DFT results

r²SCAN predicts that tetragonal Rh40Be19Si21 (I4/m) has an average volume per atom of 12 Å³/atom.
r²SCAN predicts that orthorhombic CrNi2Ir (Imma) has an average volume per atom of 12 Å³/atom.
r²SCAN predicts that trigonal Co2Ni3In (P-3m1) has an average volume per atom of 13 Å³/atom.
r2SCAN+U gives tetragonal LiVO2 (I41/amd) an average volume per atom of 9 Å³/atom.